r2SCAN meta-GGA run on Li2GeTe3 in P1 finished: CBM effective mass = 0.76 mₑ
r2SCAN meta-GGA run on Mo4Te7Se in Cm, monoclinic, under biaxial strain of -3.6% in the (100) plane, other dimensions fixed (remark: doubtful) finished: CBM effective mass = 0.42 mₑ
r2SCAN meta-GGA run on LiLuNiPb in F-43m, cubic, (001)-plane biaxial strain: +1.5% finished: CBM effective mass = 0.64 mₑ
HSE06+D3(BJ) run on C7H5IO2 in P21, monoclinic finished: CBM effective mass = 3.72 mₑ
r2SCAN meta-GGA run on RbLiHgTe2 in I-4m2, tetragonal finished: CBM effective mass = 0.14 mₑ
GLLB-SC run on Sr4SeTe3 in Cmmm, orthorhombic (remark: doubtful) finished: CBM effective mass = 0.38 mₑ
r2SCAN meta-GGA run on CsKPb2As2 in P3m1 (remark: doubtful) finished: CBM effective mass = 0.49 mₑ
DFT (PBEsol) run on NaBaSnNbO6 in F-43m, cubic finished: CBM effective mass = 0.38 mₑ
r2SCAN meta-GGA run on MgBi2O4 in C2/m, at 6 GPa finished: CBM effective mass = 0.73 mₑ
r2SCAN+D3(BJ)+SOC run on S2As2O9 in P21/c, monoclinic, 2 GPa (remark: doubtful: the result may have an error that comes from the set-up or the analysis) finished: CBM effective mass = 1.77 mₑ
PBEsol+U+D3(BJ) run on CuAgSbO3 in Pc, monoclinic finished: CBM effective mass = 1.45 mₑ
DFT (PBEsol) run on ScHfNO2 in I212121, +1% biaxial strain in the (001) plane finished: CBM effective mass = 0.62 mₑ